Computed values

Task: estimate the DFT-PBEsol result for TiO<sub>2</sub> (rutile phase, 8-f.u. supercell, 1 O replaced with S) (stress-free, space group Cm, the ideal rutile cell's axes a ≤ b) (remark: the same calculation in PBEsol on the r2SCAN+rVV10 structure missed its lab check).
Answer: optical dielectric constant ε<sub>opt</sub> (E ∥ a) 7.18, ε<sub>∞</sub> along b 7.14 and cc component of the high-frequency dielectric tensor ε<sub>∞</sub> 9.14

Q: What does PBEsol on r²SCAN+rVV10 geometries give for rutile-type TiO<sub>2</sub> with 1 Al on the Ti sublattice and 1 F on the O sublattice per 8-formula-unit cell (lowest-energy configuration found, (101) film coherently strained to SnO<sub>2</sub>, space group P1, ideal rutile axes) (remark: this method missed its lab check; for one orientation of the dopants)?
A: The optical dielectric constant ε<sub>opt</sub> (E ∥ a) is 5.76, the ε<sub>∞</sub> along b is 5.73 and the cc component of the high-frequency dielectric tensor ε<sub>∞</sub> is 7.10.

Task: estimate the DFT-PBEsol result for the perovskite polymorph of LaScO<sub>3</sub> (P21/m phase, (001) film, biaxial strain of -1%, a ≤ b in pseudocubic notation) (remark: the same calculation in PBEsol on the r2SCAN+rVV10 structure missed its lab check).
Answer: optical dielectric constant ε<sub>opt</sub> (E ∥ a) 5.14, ε<sub>∞</sub> along b 4.98 and cc component of the high-frequency dielectric tensor ε<sub>∞</sub> 5.14

Q: What does DFT-PBEsol give for rutile TiO2 with 2 Al for Ti and 1 O vacancy in 8 formula units (lowest arrangement found, (001) film at 0% biaxial strain, space group Cm, the ideal rutile cell's axes a ≤ b) (remark: the same calculation in PBEsol on the r2SCAN+rVV10 structure missed its lab check)?
A: The optical dielectric constant ε<sub>opt</sub> (E ∥ a) is 5.51, the ε<sub>∞</sub> along b is 5.51 and the cc component of the high-frequency dielectric tensor ε<sub>∞</sub> is 6.46.

Q: What does DFT (LDA) give for rutile TiO2 ((101) film strained 50% of the way to the lattice of RuO2, space group P21/c, the ideal rutile cell's axes) (remark: the same calculation in PBEsol on the r2SCAN+rVV10 structure missed its lab check)?
A: The optical dielectric constant ε<sub>opt</sub> (E ∥ a) is 7.55, the ε<sub>∞</sub> along b is 7.43 and the cc component of the high-frequency dielectric tensor ε<sub>∞</sub> is 8.83.

Q: What does PBEsol on r²SCAN+rVV10 geometries give for perovskite LaLuO3 ((001) film at +2% biaxial strain, space group P21/m, pseudocubic axes a ≤ b) (remark: this method missed its lab check)?
A: The optical dielectric constant ε<sub>opt</sub> (E ∥ a) is 4.70, the ε<sub>∞</sub> along b is 4.51 and the cc component of the high-frequency dielectric tensor ε<sub>∞</sub> is 4.67.

Task: estimate the DFT-PBEsol result for Sc-substituted SrTiO<sub>3</sub> perovskite (2 Sc replacing Ti, 1 O vacancy, 4-f.u. cell) (lowest-energy configuration found, zero stress, space group Cm, pseudocubic axes with a ≤ b ≤ c) (remark: the same calculation in PBEsol on the r2SCAN+rVV10 structure missed its lab check).
Answer: optical dielectric constant ε<sub>opt</sub> (E ∥ a) 4.75, ε<sub>∞</sub> along b 4.74 and cc component of the high-frequency dielectric tensor ε<sub>∞</sub> 4.56

Q: What does PBEsol on r²SCAN+rVV10 geometries give for rutile TiO<sub>2</sub> with 1 Ti replaced by Zn and 2 by Ta in a supercell of 8 formula units (most stable arrangement identified, unstressed, Imm2 (No. 44), ideal rutile frame with a ≤ b) (remark: this method missed its lab check)?
A: The optical dielectric constant ε<sub>opt</sub> (E ∥ a) is 6.65, the ε<sub>∞</sub> along b is 6.65 and the cc component of the high-frequency dielectric tensor ε<sub>∞</sub> is 7.40.